Calculated properties

Compound	Space group	Case	Method	Result	experiment
Sn₂Pt	Pnnm, No. 58	-	OFR2	electronic density of states near the Fermi level (within about 0.2 eV) 0.496 states/eV per atom	-
Ta2MoB4	Immm	-	r2SCAN+SOC	electronic density of states near the Fermi level (within about 0.2 eV) 0.328 states/eV per atom	-
Ag	Fm-3m	+2% uniaxial strain along [110]	TASK	electronic density of states near the Fermi level (within about 0.2 eV) 0.242 states/eV per atom; mean magnitude of the group velocity on the Fermi surface 15.71 10⁵ m/s; intraband plasma frequency ω_p (isotropic average) 9.648 eV; orientationally averaged ρλ figure of merit 8.506 10⁻¹⁶ Ω m²	unstrained Ag (Fm-3m): plasma energy 9.17 eV (Drude fit to measured dielectric function)
In5N4P	R3m	-1.5% uniaxial strain along [0001]	r2SCAN-L	electronic density of states near the Fermi level (within about 0.2 eV) 0.069 states/eV per atom	-